Simulation summary

Within HSE06 on r2SCAN+rVV10 geometries, a vacuum-separated Hf0.5Zr0.5O2 (101) slab containing 8 cation planes and constructed from the non-centrosymmetric orthorhombic structure (space group Pca2_1) (polar axis c, Hf and Zr in alternate planes, at -1.5% biaxial strain, with 1 × (OH⁻ added on the positive face and H⁺ added on the negative face) per 36 Å² cell) (remark: not checked against measurements) is found to have a specific surface energy (mean of both faces, relative to the equally strained crystal and free H2O at 0 K) of 1.14 J/m^2, an energy relative to the bulk monoclinic (P21/c) phase without strain and free H2O at 0 K of 402.9 meV per cation and an energy of the equally strained parent crystal relative to the unstrained bulk monoclinic (P21/c) phase of 85.2 meV per cation.
Within r2SCAN+rVV10, a vacuum-separated ZrO2 (100) slab containing 6 cation planes and constructed from the non-centrosymmetric orthorhombic structure (space group Pca2_1) (polar axis along c, 1 O per surface replaced by 2 F each, per 26 Å² cell) (remark: not checked against measurements) is found to have a specific surface energy (mean of both faces, relative to the crystal and free HF and H2O at 0 K) of 0.07 J/m^2, an E_rel w.r.t. bulk monoclinic P21/c, HF(g) and H2O(g) at 0 K of 53.4 meV per cation, a polymorph energy of the bulk from which the slab was cut, measured from the monoclinic (P21/c) bulk of 34.8 meV per cation, a ΔE_rxn per O exchanged for 2 F (clean-slab reference, HF consumed, H2O formed, negative if favored) of -2.725 eV, a magnitude of the vacuum-level step across the film of 0.00 eV and a Δ(E_vac − E_VBM) relative to the bare film (bulk VBM, mean of the two faces) of 0.41 eV.
a slab model of the monoclinic HfO2 (100) surface (P21/c, free-standing, 6 cation layers) (each surface carrying 2 added H2O per 27 Å²) was studied in r2SCAN+rVV10 (remark: this method missed its lab check), where its specific surface energy (mean of both faces, relative to the crystal and free H2O at 0 K) equals -0.08 J/m^2 and its adsorption energy per H2O relative to the bare film (negative if favorable) equals -1.940 eV.